- Sr4IBr7 in Cm, No. 8: PBEsol formation energy -2.21 eV/atom